Simulation summary

[r2SCAN meta-GGA] Ba2SrCu2 in P4/mbm: average QTAIM atomic volume of Ba = 34.7 Å3, average QTAIM atomic volume of Sr = 35.7 Å3, average QTAIM atomic volume of Cu = 36.1 Å3
[r2SCAN meta-GGA] KLiCN2 in P2/c, no. 13: average QTAIM atomic volume of K = 20.1 Å3, average QTAIM atomic volume of Li = 3.3 Å3, average QTAIM atomic volume of C = 6.3 Å3, average QTAIM atomic volume of N = 19.5 Å3
[r2SCAN meta-GGA] Sr2PdCu3Ge4 in P-4m2: average QTAIM atomic volume of Sr = 17.9 Å3, average QTAIM atomic volume of Pd = 20.6 Å3, average QTAIM atomic volume of Cu = 16.1 Å3, average QTAIM atomic volume of Ge = 20.8 Å3
[r2SCAN+U] CuMg2TeO6 in P1, no. 1: average QTAIM atomic volume of Cu = 9.4 Å3, average QTAIM atomic volume of Mg = 4.7 Å3, average QTAIM atomic volume of Te = 8.6 Å3, average QTAIM atomic volume of O = 13.2 Å3
[r2SCAN meta-GGA] ScTa2Al4 in I4/mmm, no. 139: average QTAIM atomic volume of Sc = 12.3 Å3, average QTAIM atomic volume of Ta = 20.9 Å3, average QTAIM atomic volume of Al = 17.3 Å3
[r2SCAN+rVV10] Y8SnGe3Te4 in R-3m, no. 166: average QTAIM atomic volume of Y = 16.8 Å3, average QTAIM atomic volume of Sn = 40.4 Å3, average QTAIM atomic volume of Ge = 36.4 Å3, average QTAIM atomic volume of Te = 41.3 Å3
[r2SCAN meta-GGA] silver(II) pyrosulfate in P-1, no. 2: average QTAIM atomic volume of Ag = 16.2 Å3, average QTAIM atomic volume of S = 3.8 Å3, average QTAIM atomic volume of O = 16.1 Å3
[r2SCAN+rVV10] C2H8INS in P21/c: average QTAIM atomic volume of C = 8.6 Å3, average QTAIM atomic volume of H = 5.1 Å3, average QTAIM atomic volume of N = 12.5 Å3, average QTAIM atomic volume of S = 29.2 Å3, average QTAIM atomic volume of I = 53.4 Å3